Calculated properties

1. Hf5Si3Zr [Amm2]: PBEsol longitudinal speed of sound in a polycrystal 4.963 km/s, transverse speed of sound in a polycrystal 2.860 km/s, elastic Debye temperature 356.8 K
2. Al2AsGaInP2Sb [Cm]: PET-OMat-S+D3(BJ) (machine-learned potential) longitudinal speed of sound in a polycrystal 4.840 km/s, transverse speed of sound in a polycrystal 2.537 km/s, elastic Debye temperature 292.6 K
3. Cu3LaPtY3 [Pmm2]: PBEsol longitudinal speed of sound in a polycrystal 3.741 km/s, transverse speed of sound in a polycrystal 1.720 km/s, elastic Debye temperature 206.7 K
4. Ir4RuSc6 [Immm]: PBEsol longitudinal speed of sound in a polycrystal 4.828 km/s, transverse speed of sound in a polycrystal 2.517 km/s, elastic Debye temperature 323.6 K
5. GeSe3Sn2Te [Cm]: LDA longitudinal speed of sound in a polycrystal 3.482 km/s, transverse speed of sound in a polycrystal 1.717 km/s, elastic Debye temperature 194.4 K
6. Sc6Pd2GaSn3 [I4mm]: PBEsol longitudinal speed of sound in a polycrystal 4.457 km/s, transverse speed of sound in a polycrystal 2.191 km/s, elastic Debye temperature 270.2 K
7. As2Li9Sb [Immm]: PBEsol longitudinal speed of sound in a polycrystal 5.073 km/s, transverse speed of sound in a polycrystal 3.184 km/s, elastic Debye temperature 422.6 K
8. rock salt NTi: SevenNet-l3i5 (machine-learned potential) longitudinal speed of sound in a polycrystal 9.444 km/s, transverse speed of sound in a polycrystal 5.119 km/s, elastic Debye temperature 800.1 K [measured: longitudinal speed of sound 9.4 km/s (Brillouin scattering), transverse speed of sound 5.72 km/s (Brillouin scattering), Debye temperature 636 K (rock-salt (B1))]